CsLi₂BiBr₆ (space group R3̄, rhombohedral); r²SCAN+D3(BJ); mean atomic volume 36.3 Å^3/atom
Si₃CSn₂ (space group Imm2, orthorhombic), +0.75% equibiaxial strain in (100); mBEEF; computed E_gap 0.00 eV
Be₃Zn₃S₄Te₂ (space group P3m1, trigonal); DFT (PBEsol) (remark: doubtful); c-axis lattice thermal conductivity at 300 K 12.34 W/m-K
CaSnS₂ (space group P4/mmm, tetragonal), at the lattice parameters of CaSnSe₂; SCAN; computed E_gap 0.28 eV
Nb₂S (space group P4/nmm, tetragonal), +1% [110] uniaxial strain; GFN1-xTB (tight binding) (remark: doubtful: it relaxed to a cell whose proportions differ from the given one's by over 8%); softest optical mode frequency at q = 0 (negative if unstable) 38.93 cm-1
Ba₂CuAu (space group P6₃/mmc, hexagonal), -0.75% [11̄00] uniaxial strain; HSE06 hybrid DFT; mean atomic volume 39.1 Å^3/atom
Mg₃Zn₂O₅ (space group I4/mmm, tetragonal); HSE06 hybrid DFT; computed E_gap 4.01 eV
YRu2GeSi (space group I4mm), +1% biaxial strain in the (001) plane; r²SCAN+SOC; ΔE vs. the undeformed cell 3.120 meV atom⁻¹; ⟨σ_∥⟩ (tension positive) 2.912 GPa